1. silicon dangling bond back-bonded to three oxygen atoms near the interface of SiO2 with Si(110), 4.3 Å into the amorphous SiO2 from interface 2, total charge 0, reaction: Si-H + HCl → Si-Cl + H2: r²SCAN + harmonic transition-state theory (remark: one path at one site in one model; the reactants have a lower arrangement; only H's modes are counted; no tunnelling; not checked against measurements) H/D KIE for the forward step at 125 °C 2.5, H/D KIE for the forward step at 400 °C 2.0
2. a-InZnO (In:Zn = 1:5), O atom (neighbours Zn at 1.91 Å (which has 4 O), Zn at 1.99 Å (5 O), In at 2.16 Å (6 O), In at 2.28 Å (5 O)), undefected host, quenched structure no. 5, broadening width 1 eV, energies corrected to reproduce the experimental peak in ZnO: r²SCAN with half a core hole (remark: not checked against measurements; a learned potential made the glass) O K-edge absorption cross section at the 1st of 3 peaks 1.00 Mb, oxygen K-edge photoabsorption cross section at peak 2 of 3 0.84 Mb, σ_peak (O K-edge XAS, peak 3 of 3) 0.61 Mb
3. a-GaZnO (Ga:Zn = 1:1), O atom (neighbours Ga at 1.81 Å (which has 4 O), Ga at 1.82 Å (4 O), Zn at 2.03 Å (5 O)), undefected host, quenched structure no. 5, broadening width 1 eV, energies corrected to reproduce the experimental peak in ZnO: r²SCAN with half a core hole (remark: not checked against measurements; a learned potential made the glass) peak photoabsorption cross section in the single-peaked O K-edge spectrum 1.29 Mb
4. non-crystalline In–Ga–Zn oxide with [In]:[Ga]:[Zn] = 10:1:1, O vacancy holding one H (charge 0; as H on metal; the missing O was bonded to 3 In and 1 Ga; nearest metals Ga at 1.8 Å, In at 2.3 Å, In at 2.5 Å, In at 2.8 Å and In at 3.5 Å): DFT-HSE06 (remark: not checked against measurements; a learned potential made the glass; it may ionize in a larger cell) energy relative to the average of the states with one more and one fewer electron (positive means this form is never stable) 0.66 eV
5. baddeleyite-type hafnium(IV) oxide, La–Nb complex (La_Hf–Nb_Hf), charge state +1, total spin 1/2, approximate point group C1: DD-PBE0 on HSE06 geometries net unpaired spin on all hafnium atoms combined -0.03 electrons, net unpaired spin on all lanthanum atoms combined 0.02 electrons, net unpaired spin on all niobium atoms combined 0.00 electrons, net unpaired spin on all oxygen atoms combined 1.00 electrons
6. near-interfacial interstitial C in a stack of nitrided SiO2 on the polar faces of 4H-SiC, 1.8 Å into the amorphous SiO2 from interface 1, the Si face, (0001), of 4H-SiC against nitrided SiO2, bonded to 1 C + 1 H at charge +2, bonded to 1 C + 2 Si at charge -2: DFT-HSE06 (remark: one site in one model; the defect moves or rebonds away from this site; this method missed its lab check) Hubbard U of the defect level, U_eff, with q = 0 as the middle charge state 2.73 eV
7. low-cristobalite SiO2(101) carrying 4.9 single (Q³) SiOH groups per 100 Å², reaction O-Al(iBu)2* + H → O-Al(iBu)* + isobutane (ligand's removal by a hydrogen atom; following O-H* + Al(iBu)3 → O-Al(iBu)2* + isobutane; the grafted Al is bonded to one O and one OH of the surface), A_cell = 1.63 nm²: r²SCAN+rVV10 (remark: not checked against measurements; a lower path may exist) activation energy from the adsorbed state 0.68 eV, transition-state energy relative to the separated reactants 0.58 eV, transition-state energy relative to the adsorbed products 1.76 eV, overall Ea (max. rise from any state to a later state, incl. desorption) 0.68 eV
8. an O vacancy near the interface of HfO2/SiO2 on Si0.75Ge0.25(001) strained to Si, 0.7 Å into the amorphous SiO2 from interface 1, the upper (001) face of Si0.75Ge0.25 against SiO2, total charge 0, reaction: Si-Si + H2O → Si-OH + H-Si: HISS (remark: one path at one site in one model; not checked against measurements) energy of the reaction-path starting point relative to the neutral site and H2O at infinite separation -0.02 eV, transition-state energy relative to the isolated neutral site and gas-phase H2O 0.80 eV, final-state energy relative to the isolated neutral site and gas-phase H2O -1.61 eV
9. amorphous Si2N2O with 1.7 NH2, 3.4 OH and 3.4 NH per nm², C atom (bonded to 3 H and Ga; one of 3 alike) of intact adsorbed GaMe3, coverage 0.85 per nm²: r²SCAN ΔSCF on r²SCAN+rVV10 geometries (remark: its lab check passed, but had no case like this; one small patch, and a learned potential made the glass; the surface is metastable, as it has a lower form) EB(C 1s) (adsorbate-free surface E_vac = 0, calibrated to one experimental line) 288.18 eV
10. C migration in bulk W: RPBE (remark: the same calculation in r2SCAN missed its lab check) Q (formation + migration) 1.48 eV
11. (110)Ge/GeO2 structure, O atom (bonded to 2 Ge at 1.74 to 1.77 Å with an angle of 132°; 3.3 Å from the defect's centre; 0.6 Å into the amorphous GeO2 from the interface) at a Ge dangling bond (backed by three Ge) (charge 0; spin moment 1 μB; 0.9 Å into the Ge from the interface) in a stack: PBEsol ΔSCF on HSE06 geometries (remark: atoms' shifts narrowly missed their lab check; one small model of the interface) initial-state contribution to the O 1s core-level shift relative to the mean line position inside defect-free amorphous GeO2 -0.23 eV, O 1s CLS, screening part (ref. mean line inside defect-free a-GeO2) -0.82 eV
12. gas-phase ligand exchange Ti(N(CH3)2)2Cl2 + Al(CH3)3 → Ti(N(CH3)2)(CH3)Cl2 + Al(N(CH3)2)(CH3)2: transition-state theory with Eckart tunneling on r²SCAN-D4//ωB97X-D3(BJ) (remark: not checked against measurements; overstated, as the saddle lies below the reactants) log₁₀[k∞(100 °C)/(cm³ molec⁻¹ s⁻¹)] -18.1, log₁₀[k∞(200 °C)/(cm³ molec⁻¹ s⁻¹)] -17.6, log₁₀[k∞(300 °C)/(cm³ molec⁻¹ s⁻¹)] -17.2, log₁₀[k∞(400 °C)/(cm³ molec⁻¹ s⁻¹)] -16.9
13. CdTe (cadmium(II) telluride), Cu atom occupying a Cd lattice site (Cu_Cd), net magnetization 1 μB (q = 0), 0 μB (q = -1): DFT-r2SCAN (remark: such barriers missed their lab check, and real ones can be far lower) classical barrier for electron capture at charge state 0 (configuration-coordinate diagram) 1.41 eV, nonradiative electron capture barrier in the Marcus approximation, charge state 0 before capture 2.39 eV, ΔEb for h⁺ capture (Marcus), initial charge state -1 0.07 eV
14. HF/H3O⁺-mediated aqueous Si-O bond scission in Si(C2H5)(CH3)2-OSiH3, modelling a silylated oxide or a low-k film, with 3 extra waters treated explicitly, 1 mol L⁻¹ preassembled etchant, direct pathway involving no adduct: r²SCAN-D4/SMD//B3LYP-D4 (remark: this method missed its lab check) relative Gibbs energy of the pre-reactive complex (25 °C, separated reactants as zero) 30.4 kJ/mol, ΔG‡ relative to separated reactants (Si–F forming, Si–O breaking, 3 H transfers, 25 °C) 86.1 kJ/mol, relative Gibbs energy of the post-reaction complex (25 °C, separated reactants as zero) 11.7 kJ/mol
15. non-crystalline In–Ga–Zn oxide with [In]:[Ga]:[Zn] = 3:2:1, O atom (bonded to 1 In and 3 Zn; 3.98 Å from the defect) at interstitial H (charge +1; as a hydroxyl; nearest metals In at 2.6 Å, In at 2.6 Å, Ga at 2.6 Å, Ga at 2.7 Å and In at 3.0 Å): LAK on r²SCAN geometries (remark: such values missed their lab check; a learned potential made the glass) ¹⁷O quadrupole coupling C_Q (eQV_zz/h) -1.87 MHz
16. the reaction Hf(NH)Cl2* → HfCl2* + NH* on Hf/N-terminated HfN(100): rev-vdW-DF2 Hf-N separation at the saddle point for the dissociating bond 3.42 Å, abs(ν_imag) at the TS, rigid slab 168 cm-1, net Bader charge of the adsorbate at the transition state -1.28 e, ZPVE correction to the forward barrier height -0.03 eV
17. beta-carborundum, Mg atom occupying a Si lattice site (Mg_Si), 3C polytype, charge 0, spin 1, about C3v symmetry, nucleus: Mg with 4 C at 2.04 to 2.14 Å, part of the defect, 2.13 Å from the atom with the most spin: DFT-HSE06 (remark: the isotropic part lacks core polarization) principal value of A(²⁵Mg) with the lowest magnitude 8.63 MHz, ²⁵Mg HFC principal component Aii (middle in magnitude) 8.63 MHz, largest-magnitude principal value of the ²⁵Mg hyperfine tensor 14.3 MHz
18. Ti at the Σ5 (310)[001] symmetric tilt grain boundary in fcc Al, one solute atom per 1.01 nm²: RPBE (remark: only its sign in r2SCAN was checked against measurements; may depend on the cell's size) Rice-Wang ΔW_sep per solute, most favorable free-surface site on either side of the fracture (< 0 embrittling) 0.15 eV
19. the aqueous cleavage of the Si-O bond of Si(OH)3-OH by water (helped by H2SO4), 3 further explicit waters, etchant at 1 mol/L, its parts already together, associative path: PBE0-D3(BJ)/SMD//B3LYP-D4 (remark: this method missed its lab check; in ωB97M-V/SMD it lies below a neighboring minimum, so is no barrier from that side) Gibbs free energy of the first transition state (Si-O bond formation and H transfer) relative to the separated reactants at 25 °C 55.3 kJ/mol, TS2 free energy referenced to the free reactants (H-transfer step, T = 25 °C) 54.2 kJ/mol
20. amorphous In-Ga-Zn oxide (In:Ga:Zn = 3:1:1), O atom (bonded to 3 In at 2.09 to 2.17 Å), defect-free, quenched sample 6: HSE06 on r²SCAN geometries (remark: such values missed their lab check; a learned potential made the glass) ¹⁷O quadrupole coupling C_Q (eQV_zz/h) 5.70 MHz
21. wurtzite GaN (P63mc), Cd on Ga's site next to Cd on Ga's site, net spin 2 μB at charge 0 and 1 μB at charge -1: HISS (remark: such values missed their lab check) 0 K emission peak width (FWHM) for capture of a CBM electron by the 0 charge state 0.41 eV
22. zinc blende ZnO with Mn on 33.3% of the cation sites, stress-free, one quasi-random Zn32Mn16O48 cell: r²SCAN+rVV10 (remark: not checked against measurements; an electronic state is unsure; a structure has almost no gap, so the k-mesh may be too coarse) energy relative to the wurtzite phase 16.0 meV per formula unit
23. CH2CHCHCH2 on Al-terminated Ni2Al3(10-11): RPBE//rev-vdW-DF2 (remark: the same calculation in rev-vdW-DF2 missed its lab check on binding energies) G_ads (harmonic), 10 Pa, 200 °C -0.33 eV, G_ads (harmonic), 10 Pa, 300 °C -0.04 eV, G_ads (harmonic), 10 Pa, 400 °C 0.23 eV
24. a-InZnO (In:Zn = 5:1), O atom (neighbours In at 2.10 Å (which has 5 O), In at 2.17 Å (5 O), In at 2.27 Å (6 O), In at 2.34 Å (5 O); 2.79 Å from the defect) at an O vacancy with one H 3.6 Å away (charge 0; as H on metal; the missing O was bonded to 4 In; the metals nearest to the vacant site are In at 2.0 Å, In at 2.2 Å, In at 2.4 Å, In at 2.5 Å and In at 3.5 Å): HSE06 on r²SCAN geometries (remark: not checked against measurements; a learned potential made the glass; it may ionize in a larger cell; this form is never the stable one in HSE06) isotropic ¹⁷O hyperfine constant a_iso -42.8 MHz, principal ¹⁷O hyperfine coupling constant of smallest magnitude -35.7 MHz, ¹⁷O hyperfine coupling Ayy (intermediate-magnitude principal value) -35.9 MHz, largest-magnitude principal value of the ¹⁷O hyperfine tensor -56.8 MHz
25. Zn at the Rh(111)/α-Al2O3(0001) coincidence interface with Al-terminated α-Al2O3, interfacial solute density of one atom per 0.75 nm², 3:1 surface cells in coincidence at 30°, Al2O3 side strained by -2.2% and -2.2%: DFT-PBEsol (remark: not checked against measurements; an idealized interface, with no sites tried inside the Al2O3; the cell's two interfaces act on each other across the thin layer) minimum segregation energy over all sites, relative to a substitutional site in bulk Rh (negative if bound) -0.25 eV
26. Ni (nickel) (Fm-3m), unsupported (111) film with a thickness of 1 nm, made, 5-layer slab: DFT-PBEsol highest atom-resolved magnetic moment 0.65 Bohr magnetons, lowest site magnetic moment (largest moment taken as positive) 0.63 Bohr magnetons, sum of local magnetic moments per 5-atom cell 3.23 Bohr magnetons
27. the reaction CH3CH(CH3)OH* → CH3CH(CH3)O* + H* on Ru(0001) precovered with 5.9 CH3 per nm², 1.02 nm² cell: r²SCAN+rVV10//rev-vdW-DF2 (remark: the same calculation in rev-vdW-DF2 missed its lab check on clean surfaces' barriers; any barrier to entering the layer is left out) Ea,app (from the gas-phase reactant) -0.13 eV
28. GaAs (gallium monoarsenide), Co atom occupying a Ga lattice site (Co_Ga), charge -1, spin 3/2, about Td symmetry, nucleus: As with 4 Ga at 2.45 to 2.46 Å, 6.18 Å from the atom with the most spin, mean of 12 alike: DD-PBE0 on HSE06 geometries eQV_zz/h at the ⁷⁵As nucleus -6.29 MHz, local spin population from Voronoi analysis 0.011 electrons
29. the product complex of the gas-phase ligand exchange InCl3 + SiF4 → InCl2F + SiClF3, singlet: PBE0-D3(BJ)//ωB97X-D3(BJ) (remark: not checked against measurements) ΔH_298 with respect to the isolated reactants 81.6 kJ/mol
30. α-aluminum(III) oxide (R-3c), C–Mg complex (C_O–Mg_Al), charge state 0, total spin 1/2, approximate point group C1: DD-PBE0 on HSE06 geometries net unpaired spin on all aluminum atoms combined 0.07 electrons, net unpaired spin on all carbon atoms combined 0.71 electrons, net unpaired spin on all magnesium atoms combined 0.03 electrons, net unpaired spin on all oxygen atoms combined 0.19 electrons
31. (CH3)2NNH2 adsorbed on the Mo(110) surface with 2.3 preadsorbed acetylacetonate ligands per nm², 1.75 nm² cell, acac: acetylacetonate: rev-vdW-DF2 (remark: this method missed its lab check on clean surfaces; the layer has a lower arrangement that the search missed; the clean surface's cell may differ in width) change in adsorbate binding energy from the clean surface (positive = weakened, negative = strengthened) 0.58 eV
32. Si (elemental silicon), Se–Te complex (Se_Si–Te_Si), charge 0, atom: Se with 3 Si at 2.43 Å, part of the defect: PBEsol ΔSCF on r²SCAN geometries (remark: such values missed their lab check, which had only other elements; one k-point can split like atoms by about 0.3 eV; less sure, as charge may have moved towards the hole) Se 3d core-level shift with respect to Se_Si in the 0 charge state -0.78 eV